| formula | symmetry | case | measured | theory | result |
|---|---|---|---|---|---|
| LaAuTe2 | Pnnm | - | - | PBEsol | calculated smallest direct gap 1.277 eV |
| CsRbCaBr4 | #107 | - | - | r2SCANh | calculated smallest direct gap 5.655 eV |
| SbS2 | #12 | (001)-plane biaxial strain: -1% | - | DD-r2SCANH | calculated smallest direct gap 1.250 eV |
| In2Al5Sb4As3 | R3m | at 1 GPa | - | LC-ωPBE+SOC | calculated smallest direct gap 5.404 eV |
| Pb4SSeTe2 | #160 | - | - | BLYP | calculated smallest direct gap 0.830 eV |
| K2CdZnF6 | Fm-3m | - | - | DD-RSH-CAM | calculated smallest direct gap 9.895 eV |
| zinc monoxide | #186 | (11-20)-plane biaxial strain: -0.5% | unstrained ZnO (wurtzite, P63mc): band gap = 3.37 eV | r2SCAN0 | calculated smallest direct gap 3.477 eV; energy relative to the unstrained cell 0.369 meV/atom; mean in-plane stress, positive in tension -1.014 GPa |
| InGaSTe2 | Cc | -1.5% biaxial strain in the (001) plane, other dimensions held | - | HSE06 | calculated smallest direct gap 2.122 eV |